{"compound": "CrSb₃Se₄S₄", "space_group": "C2/m", "method": "mBEEF", "remark": "doubtful: it includes the strain energy of another functional's geometry", "CrSb₃S₈–CrSb₃Se₈ mixing energy (R3̄m endmembers as reference) [meV per atom]": 0.601}